We ran r2SCAN+U on AgTiF6 in Pmc21 and found that its formation energy is -2.63 eV/atom.
We ran r2SCAN+U+rVV10 on V3O5(OH) in Cm and found that its formation energy is -2.31 eV/atom.
When Nb3Sr2O9 in P4/mmm is calculated with r2SCAN, the formation energy is -3.12 eV/atom.
When FeTlCl4 in R3 is calculated with r2SCAN+U+rVV10, the formation energy is -1.07 eV/atom.